First-principles data

(100) Co1 Rh1 Ta1 Zn1 surface (I-4m2, No. 119), film 8.0 angstroms in thickness by rev-vdW-DF2 => N(E) within ~0.2 eV of EF 0.778 states/eV per atom
TaCo4Al3 (I4/mmm), (100) surface, 6.1 Å film by PBEsol => N(E) within ~0.2 eV of EF 0.676 states/eV per atom, largest on-site spin moment 0.000 μ_B
(10-10) Ca1 Mg6 Y2 surface (P6/mmm, No. 191), film 15.6 angstroms in thickness by r2SCAN => N(E) within ~0.2 eV of EF 1.047 states/eV per atom
(010) Ag2 Fe1 La5 surface (Pbam, No. 55), film 18.3 angstroms in thickness by MS-PBEl => N(E) within ~0.2 eV of EF 1.030 states/eV per atom
Hf2CuGe (P21/m), (010) surface, 7.5 Å film by r2SCAN => N(E) within ~0.2 eV of EF 0.626 states/eV per atom
(101) Pt5 Rh4 Zn1 surface (P4/mmm, No. 123), film 8.1 angstroms in thickness by WC => N(E) within ~0.2 eV of EF 1.583 states/eV per atom
(100) As1 Bi1 La1 Ni2 surface (P4/nmm, No. 129), film 4.4 angstroms in thickness by HSE06 (remark: doubtful: the cells may differ in a second way, such as a distortion that only some of them made, so their differences needn't come from the stated change) => N(E) within ~0.2 eV of EF 0.420 states/eV per atom
(010) Au1 Ca2 Sr1 surface (Pnma, No. 62), film 5.0 angstroms in thickness by r2SCAN => N(E) within ~0.2 eV of EF 0.883 states/eV per atom
Sc4RuPd3 (P4/mmm), (110) surface, 9.1 Å film by PBEsol (remark: doubtful) => N(E) within ~0.2 eV of EF 0.565 states/eV per atom
(100) Ir8 Ni2 V1 surface (C2/m, No. 12), film 6.5 angstroms in thickness by HSE06 => N(E) within ~0.2 eV of EF 0.628 states/eV per atom
Hf5 Rh4 Ru1, film, in (110) orientation,, ~9 Å thick, outermost Rh replaced by Ni by vdW-DF2 => N(E) within ~0.2 eV of EF 0.890 states/eV per atom
Ga1 Se1 Zr1 (P4/nmm, No. 129) by HSE06 => N(E) within ~0.2 eV of EF 0.352 states/eV per atom
Ni1 Pt1, film, in (001) orientation,, ~8 Å thick, outermost Ni replaced by Ru by GAM (remark: doubtful) => N(E) within ~0.2 eV of EF 1.061 states/eV per atom
(110) Cu3 Ni1 surface (P4/mmm, No. 123), film 3.5 angstroms in thickness by r²SCAN+SOC (remark: doubtful) => N(E) within ~0.2 eV of EF 0.607 states/eV per atom
Mo3 Ta1 Ti2, film, in (110) orientation,, ~9 Å thick, outermost Ti replaced by Zr by PBEsol => N(E) within ~0.2 eV of EF 1.043 states/eV per atom
Ba1 Ca3 Pd1, film, in (10-10) orientation,, roughly 14 angstroms thick, using the ordered phase's crystallographic axes, outermost barium atoms replaced by europium by PBEsol => N(E) within ~0.2 eV of EF 0.879 states/eV per atom, spin polarization P close to the Fermi level 13.39 %, largest on-site spin moment 7.158 μ_B
(001) C2 Tc1 U1 surface (Pnma, No. 62), film 5.5 angstroms in thickness by MS-PBEl => N(E) within ~0.2 eV of EF 1.324 states/eV per atom
Fe7Ni2, (0001) film, about 7 Å thick ({111} on the underlying cubic axes), with Ru for the outermost Fe by HISS => N(E) within ~0.2 eV of EF 0.214 states/eV per atom, spin polarization P close to the Fermi level 1.23 %, largest on-site spin moment 3.318 μ_B
(001) Co1 Rh4 surface (C2/m, No. 12), film 11.2 angstroms in thickness by r2SCAN => N(E) within ~0.2 eV of EF 1.407 states/eV per atom, spin polarization P close to the Fermi level -1.32 %, largest on-site spin moment 2.197 μ_B
Mg1 Sc1 Zr2 (Pmm2, No. 25) by TM => N(E) within ~0.2 eV of EF 0.986 states/eV per atom, Fermi velocity averaged over the Fermi surface 2.305 10⁵ m/s
Ag1 Rh1 Ti4, film, in (110) orientation,, ~8 Å thick, outermost Rh replaced by Ir by HSE06 => N(E) within ~0.2 eV of EF 0.551 states/eV per atom, spin polarization P close to the Fermi level -4.97 %, largest on-site spin moment 1.336 μ_B
1T-TaTe2 (P-3m1, No. 164), isolated sheet, 4 monolayers by rVV10 => N(E) within ~0.2 eV of EF 0.656 states/eV per atom
TaTi2SiC4 (P3m1), (11-20) surface, 8.2 Å film by HSE06 => N(E) within ~0.2 eV of EF 0.123 states/eV per atom
(11-20) N4 Nb1 Ta2 Zr1 surface (P-6m2, No. 187), film 4.5 angstroms in thickness by HISS => N(E) within ~0.2 eV of EF 0.451 states/eV per atom
(110) Hf2 Ni1 Ti1 surface (P4/mmm, No. 123), film 6.6 angstroms in thickness by r²SCAN+rVV10 => N(E) within ~0.2 eV of EF 1.281 states/eV per atom
Ti5Ir6Zn (Immm), (001) surface, 12.3 Å film by r²SCAN+D3(BJ)-ATM => N(E) within ~0.2 eV of EF 0.731 states/eV per atom
Ag1 Pd1 Zr1 (P6_3/mmc, No. 194) by LDA => N(E) within ~0.2 eV of EF 0.691 states/eV per atom
(110) Ge1 La1 Rh1 surface (I4_1md, No. 109), film 12.2 angstroms in thickness by PBEsol => N(E) within ~0.2 eV of EF 0.696 states/eV per atom
Ti2 W3 (R-3m, No. 166) by TM => N(E) within ~0.2 eV of EF 1.132 states/eV per atom
Sc5Al3 (I4/mmm) by rMS-RPBEl => N(E) within ~0.2 eV of EF 0.891 states/eV per atom
(010) As1 Sc3 Se2 surface (C2/m, No. 12), film 11.5 angstroms in thickness by vdW-DF2 => N(E) within ~0.2 eV of EF 0.733 states/eV per atom
(100) Mn2 Zn5 surface (C2/c, No. 15), film 11.7 angstroms in thickness by r²SCAN+rVV10 (remark: not the ground state) => N(E) within ~0.2 eV of EF 0.449 states/eV per atom, spin polarization P close to the Fermi level -42.26 %, largest on-site spin moment 3.921 μ_B